| Compound | Case | Functional | Remark | Result |
|---|---|---|---|---|
| amorphous InGaZnO_x (In/Ga/Zn molar ratio 2/3/1) | In atom (bonded to 6 O; 3.59 Å from the defect) at an O vacancy holding two H (charge +2; as one H on metal and a hydroxyl; the missing O was bonded to 1 In and 2 Ga; nearest metals Ga at 2.0 Å, In at 2.0 Å, Ga at 2.5 Å, Zn at 3.5 Å and Ga at 3.5 Å) | r2SCAN | not checked against measurements; a learned potential made the glass; without the cell's charged background, about 0.2 eV higher per unit of positive charge; with the core hole its sign may differ | initial-state In 1s core-level binding energy shift relative to the In average in the defect-free film -0.13 eV; initial-state indium 1s core-electron binding energy minus that of the same atom without the defect -0.07 eV |
| amorphous InGaZnO₄ with a low mass density of 4.75 g cm⁻³ | In atom (bonded to 5 O; 3.77 Å from the defect) at an O vacancy holding two H (charge 0; as two H on metals; the missing O was bonded to 2 In, 1 Ga and 1 Zn; nearest metals In at 2.0 Å, Ga at 2.3 Å, In at 2.5 Å, Zn at 2.5 Å and Zn at 3.4 Å) | r2SCAN | not checked against measurements; a learned potential made the glass; with the core hole its sign may differ | initial-state In 1s core-level binding energy shift relative to the In average in the defect-free film -0.45 eV; initial-state indium 1s core-electron binding energy minus that of the same atom without the defect -0.24 eV |
| amorphous InGaZnO_x (In/Ga/Zn molar ratio 3/1/2) | In atom (bonded to 5 O; 3.41 Å from the defect) at interstitial H (charge -1; as H on metal; nearest metals Ga at 1.7 Å, In at 1.9 Å, Zn at 2.2 Å, Ga at 3.0 Å and In at 3.4 Å) | r2SCAN | not checked against measurements; a learned potential made the glass; the structure isn't a minimum in HSE06; usually not the lowest form at this charge; without the cell's charged background, about 0.2 eV higher per unit of positive charge; with the core hole its sign may differ | initial-state In 1s core-level binding energy shift relative to the In average in the defect-free film 0.18 eV; initial-state indium 1s core-electron binding energy minus that of the same atom without the defect -0.01 eV |
| amorphous In-Zn oxide (In:Zn = 1:2) | In atom (bonded to 6 O; 2.98 Å from the defect) at interstitial H (charge -1; as a hydroxyl; nearest metals Zn at 2.4 Å, In at 2.4 Å, In at 2.8 Å, Zn at 3.0 Å and In at 3.0 Å) | r2SCAN | not checked against measurements; a learned potential made the glass; it may ionize in a larger cell; metals trap two of the electrons, and in HSE06 such forms are almost never as stable as charge +1; without the cell's charged background, about 0.2 eV higher per unit of positive charge; with the core hole its sign may differ | initial-state In 1s core-level binding energy shift relative to the In average in the defect-free film -0.07 eV; initial-state indium 1s core-electron binding energy minus that of the same atom without the defect 0.12 eV |
| amorphous InGaZnO_x (In/Ga/Zn molar ratio 2/1/1) | In atom (bonded to 6 O; to 5 O without the defect; 2.57 Å from the defect) at interstitial H (charge +1; as a hydroxyl; nearest metals Zn at 2.4 Å, In at 2.6 Å, Zn at 2.6 Å, Ga at 2.7 Å and In at 2.8 Å) | r2SCAN | not checked against measurements; a learned potential made the glass; includes a lasting rearrangement of the glass; without the cell's charged background, about 0.2 eV higher per unit of positive charge; with the core hole its sign may differ | initial-state In 1s core-level binding energy shift relative to the In average in the defect-free film -0.38 eV; initial-state indium 1s core-electron binding energy minus that of the same atom without the defect -0.06 eV |
| In₂O₃ in the amorphous phase | In atom (neighbours O at 2.08, 2.14, 2.18, 2.22, 2.31 and 2.37 Å; nearest metal In at 3.32 Å), quenched, defect-free, sample ID 1 | r2SCAN | not checked against measurements; a learned potential made the glass | initial-state In 1s core-level binding energy shift relative to the In average in the defect-free film 0.00 eV |
| amorphous In-Ga oxide (In:Ga = 1:1) | In atom (with a share of the trapped electrons; neighbours O at 2.11, 2.15 and 2.20 Å; nearest metal Ga at 2.62 Å; 1.71 Å from the defect) at an O vacancy (charge 0; the missing O was bonded to 2 In and 1 Ga; nearest metals Ga at 1.5 Å, In at 1.7 Å, In at 2.7 Å, Ga at 3.1 Å and Ga at 3.2 Å) | r2SCAN | not checked against measurements; a learned potential made the glass; with the core hole its sign may differ | initial-state In 1s core-level binding energy shift relative to the In average in the defect-free film 0.44 eV; initial-state indium 1s core-electron binding energy minus that of the same atom without the defect 0.59 eV |
| amorphous InGaZnO_x (In/Ga/Zn molar ratio 1/1/4) | In atom (bonded to 5 O; 3.71 Å from the defect) at interstitial H (charge +1; as a hydroxyl; nearest metals Ga at 2.5 Å, Zn at 2.5 Å, Zn at 2.6 Å, Zn at 2.7 Å and In at 2.8 Å) | r2SCAN | not checked against measurements; a learned potential made the glass; without the cell's charged background, about 0.2 eV higher per unit of positive charge; with the core hole its sign may differ | initial-state In 1s core-level binding energy shift relative to the In average in the defect-free film -0.02 eV; initial-state indium 1s core-electron binding energy minus that of the same atom without the defect 0.08 eV |
| amorphous ternary oxide containing indium and gallium in a mole ratio of 3 to 1 | In atom (bonded to 5 O; 3.98 Å from the defect) at an O vacancy holding one H (charge +1; as H on metal; the missing O was bonded to 1 In and 2 Ga; nearest metals Ga at 2.1 Å, In at 2.3 Å, Ga at 2.7 Å, Ga at 3.3 Å and In at 3.5 Å) | r2SCAN | not checked against measurements; a learned potential made the glass; without the cell's charged background, about 0.2 eV higher per unit of positive charge; with the core hole its sign may differ | initial-state In 1s core-level binding energy shift relative to the In average in the defect-free film 0.06 eV; initial-state indium 1s core-electron binding energy minus that of the same atom without the defect 0.04 eV |
| amorphous In-Ga-Zn oxide (In:Ga:Zn = 4:2:3) | In atom (bonded to 6 O; 3.59 Å from the defect) at interstitial H (charge -1; as H on metal; nearest metals In at 1.8 Å, In at 2.2 Å, Zn at 2.4 Å, In at 2.5 Å and In at 3.1 Å) | r2SCAN | not checked against measurements; a learned potential made the glass; usually not the lowest form at this charge; without the cell's charged background, about 0.2 eV higher per unit of positive charge; with the core hole its sign may differ | initial-state In 1s core-level binding energy shift relative to the In average in the defect-free film -0.66 eV; initial-state indium 1s core-electron binding energy minus that of the same atom without the defect -0.15 eV |
| amorphous InGaZnO_x (In/Ga/Zn molar ratio 5/1/3) | In atom (bonded to 6 O; 3.51 Å from the defect) at interstitial H (charge +1; as a hydroxyl; nearest metals In at 2.5 Å, In at 2.7 Å, Zn at 2.8 Å, In at 2.9 Å and In at 3.0 Å) | r2SCAN | not checked against measurements; a learned potential made the glass; without the cell's charged background, about 0.2 eV higher per unit of positive charge; with the core hole its sign may differ | initial-state In 1s core-level binding energy shift relative to the In average in the defect-free film -0.01 eV; initial-state indium 1s core-electron binding energy minus that of the same atom without the defect 0.02 eV |
| amorphous In-Ga-Zn oxide (In:Ga:Zn = 5:1:6) | In atom (bonded to 4 O; to 5 O without the defect; 2.45 Å from the defect) at an O vacancy (charge 0; the missing O was bonded to 2 In and 2 Zn; nearest metals Zn at 2.1 Å, In at 2.3 Å, Zn at 2.3 Å, In at 2.5 Å and Zn at 2.9 Å) | r2SCAN | not checked against measurements; a learned potential made the glass; it may ionize in a larger cell; with the core hole its sign may differ | initial-state In 1s core-level binding energy shift relative to the In average in the defect-free film 0.44 eV; initial-state indium 1s core-electron binding energy minus that of the same atom without the defect 0.62 eV |
| amorphous InGaZnO_x (In/Ga/Zn molar ratio 1/3/2) | In atom (bonded to 5 O; to 6 O without the defect; 2.53 Å from the defect) at an O vacancy (charge +2; the missing O was bonded to 1 In, 1 Ga and 1 Zn; nearest metals Zn at 2.4 Å, In at 2.5 Å, Ga at 2.8 Å, Zn at 3.1 Å and Zn at 3.3 Å) | r2SCAN | not checked against measurements; a learned potential made the glass; without the cell's charged background, about 0.2 eV higher per unit of positive charge; with the core hole its sign may differ | initial-state In 1s core-level binding energy shift relative to the In average in the defect-free film 0.14 eV; initial-state indium 1s core-electron binding energy minus that of the same atom without the defect 0.09 eV |
| amorphous InGaZnO_x (In/Ga/Zn molar ratio 2/1/2) | In atom (bonded to 6 O; 3.86 Å from the defect) at interstitial H (charge +1; as a hydroxyl; nearest metals Zn at 2.5 Å, Zn at 2.5 Å, Zn at 2.5 Å, In at 2.6 Å and In at 2.7 Å) | r2SCAN | not checked against measurements; a learned potential made the glass; the structure isn't a minimum in HSE06; without the cell's charged background, about 0.2 eV higher per unit of positive charge; with the core hole its sign may differ | initial-state In 1s core-level binding energy shift relative to the In average in the defect-free film -0.13 eV; initial-state indium 1s core-electron binding energy minus that of the same atom without the defect -0.17 eV |
| amorphous ternary oxide containing indium and zinc in a mole ratio of 1 to 1 | In atom (bonded to 4 O; to 5 O without the defect; 2.38 Å from the defect) at an O vacancy (charge 0; the missing O was bonded to 3 In and 1 Zn; nearest metals In at 2.0 Å, In at 2.4 Å, Zn at 2.6 Å, In at 2.8 Å and Zn at 3.4 Å) | r2SCAN | not checked against measurements; a learned potential made the glass; with the core hole its sign may differ | initial-state In 1s core-level binding energy shift relative to the In average in the defect-free film 0.42 eV; initial-state indium 1s core-electron binding energy minus that of the same atom without the defect -0.15 eV |
| amorphous InGaZnO_x (In/Ga/Zn molar ratio 4/1/1) | In atom (bonded to 5 O and 1 H; to 5 O without the defect; 2.10 Å from the defect) at an O vacancy holding two H (charge 0; as two H on metals; the missing O was bonded to 3 In and 1 Zn; nearest metals In at 2.1 Å, In at 2.1 Å, In at 2.1 Å, In at 3.3 Å and In at 3.8 Å) | r2SCAN | not checked against measurements; a learned potential made the glass; includes a lasting rearrangement of the glass; with the core hole its sign may differ | initial-state In 1s core-level binding energy shift relative to the In average in the defect-free film 0.16 eV; initial-state indium 1s core-electron binding energy minus that of the same atom without the defect -0.17 eV |
| amorphous ternary oxide containing indium and zinc in a mole ratio of 2 to 1 | In atom (neighbours O at 2.07, 2.07, 2.20, 2.23, 2.35 and 2.38 Å; nearest metal Zn at 3.21 Å; 2.74 Å from the defect) at interstitial H (charge +1; as a hydroxyl; nearest metals In at 2.6 Å, Zn at 2.6 Å, In at 2.7 Å, In at 3.1 Å and In at 3.2 Å) | r2SCAN | not checked against measurements; a learned potential made the glass; includes a lasting rearrangement of the glass; without the cell's charged background, about 0.2 eV higher per unit of positive charge; with the core hole its sign may differ | initial-state In 1s core-level binding energy shift relative to the In average in the defect-free film -0.01 eV; initial-state indium 1s core-electron binding energy minus that of the same atom without the defect 0.30 eV |
| amorphous In-Ga oxide (In:Ga = 1:2) | In atom (bonded to 5 O; 3.31 Å from the defect) at an O vacancy (charge 0; the missing O was bonded to 1 In and 2 Ga; nearest metals Ga at 1.6 Å, Ga at 1.7 Å, In at 2.2 Å, In at 3.3 Å and Ga at 3.5 Å) | r2SCAN | not checked against measurements; a learned potential made the glass; with the core hole its sign may differ | initial-state In 1s core-level binding energy shift relative to the In average in the defect-free film 0.14 eV; initial-state indium 1s core-electron binding energy minus that of the same atom without the defect -0.14 eV |
| amorphous ternary oxide containing indium and gallium in a mole ratio of 2 to 1 | In atom (bonded to 6 O; 3.62 Å from the defect) at interstitial H (charge -1; as H on metal; nearest metals In at 1.9 Å, Ga at 2.4 Å, In at 2.6 Å, Ga at 2.9 Å and In at 3.0 Å) | r2SCAN | not checked against measurements; a learned potential made the glass; usually not the lowest form at this charge; without the cell's charged background, about 0.2 eV higher per unit of positive charge; with the core hole its sign may differ | initial-state In 1s core-level binding energy shift relative to the In average in the defect-free film -0.39 eV; initial-state indium 1s core-electron binding energy minus that of the same atom without the defect 0.00 eV |
| amorphous InGaZnO_x (In/Ga/Zn molar ratio 1/2/1) | In atom (bonded to 5 O; 2.56 Å from the defect) at interstitial H (charge +1; as a hydroxyl; nearest metals Ga at 2.4 Å, In at 2.6 Å, In at 2.7 Å, In at 2.9 Å and In at 3.0 Å) | r2SCAN | not checked against measurements; a learned potential made the glass; without the cell's charged background, about 0.2 eV higher per unit of positive charge; with the core hole its sign may differ | initial-state In 1s core-level binding energy shift relative to the In average in the defect-free film -0.02 eV; initial-state indium 1s core-electron binding energy minus that of the same atom without the defect -0.05 eV |
| amorphous In-Ga-Zn oxide (In:Ga:Zn = 1:3:6) | In atom (bonded to 5 O; 3.81 Å from the defect) at interstitial H (charge +1; as a hydroxyl; nearest metals Zn at 2.4 Å, Ga at 2.4 Å, Ga at 2.5 Å, Ga at 2.5 Å and Zn at 2.6 Å) | r2SCAN | not checked against measurements; a learned potential made the glass; includes a lasting rearrangement of the glass; without the cell's charged background, about 0.2 eV higher per unit of positive charge; with the core hole its sign may differ | initial-state In 1s core-level binding energy shift relative to the In average in the defect-free film 0.13 eV; initial-state indium 1s core-electron binding energy minus that of the same atom without the defect -0.09 eV |
| amorphous InGaZnO_x (In/Ga/Zn molar ratio 3/1/1) | In atom (bonded to 6 O; 3.91 Å from the defect) at interstitial H (charge -1; as H on metal; nearest metals In at 1.9 Å, In at 2.1 Å, In at 2.9 Å, In at 3.2 Å and In at 3.7 Å) | r2SCAN | not checked against measurements; a learned potential made the glass; usually not the lowest form at this charge; includes a lasting rearrangement of the glass; without the cell's charged background, about 0.2 eV higher per unit of positive charge; with the core hole its sign may differ | initial-state In 1s core-level binding energy shift relative to the In average in the defect-free film -0.13 eV; initial-state indium 1s core-electron binding energy minus that of the same atom without the defect -0.42 eV |
| amorphous InGaZnO_x (In/Ga/Zn molar ratio 1/1/2) | In atom (bonded to 6 O; 3.49 Å from the defect) at an O vacancy (charge +2; the missing O was bonded to 2 Ga and 1 Zn; nearest metals Ga at 1.7 Å, Zn at 1.9 Å, Ga at 1.9 Å, Zn at 3.3 Å and In at 3.3 Å) | r2SCAN | not checked against measurements; a learned potential made the glass; the structure isn't a minimum in HSE06; includes a lasting rearrangement of the glass; without the cell's charged background, about 0.2 eV higher per unit of positive charge; with the core hole its sign may differ | initial-state In 1s core-level binding energy shift relative to the In average in the defect-free film -0.23 eV; initial-state indium 1s core-electron binding energy minus that of the same atom without the defect 0.05 eV |
| amorphous ternary oxide containing indium and zinc in a mole ratio of 5 to 1 | In atom (bonded to 4 O; 3.43 Å from the defect) at interstitial H (charge +1; as a hydroxyl; nearest metals In at 2.6 Å, In at 2.7 Å, In at 2.9 Å, In at 3.0 Å and In at 3.2 Å) | r2SCAN | not checked against measurements; a learned potential made the glass; without the cell's charged background, about 0.2 eV higher per unit of positive charge; with the core hole its sign may differ | initial-state In 1s core-level binding energy shift relative to the In average in the defect-free film -0.08 eV; initial-state indium 1s core-electron binding energy minus that of the same atom without the defect 0.09 eV |
| amorphous InGaZnO_x (In/Ga/Zn molar ratio 3/2/1) | In atom (bonded to 6 O; 3.05 Å from the defect) at an O vacancy holding one H (charge -1; as H on metal; the missing O was bonded to 2 In and 2 Ga; nearest metals In at 2.0 Å, In at 2.3 Å, Ga at 2.3 Å, Ga at 2.3 Å and In at 2.9 Å) | r2SCAN | not checked against measurements; a learned potential made the glass; it may ionize in a larger cell; metals trap two of the electrons, and in HSE06 such forms are almost never as stable as charge +1; without the cell's charged background, about 0.2 eV higher per unit of positive charge; with the core hole its sign may differ | initial-state In 1s core-level binding energy shift relative to the In average in the defect-free film -0.16 eV; initial-state indium 1s core-electron binding energy minus that of the same atom without the defect 0.16 eV |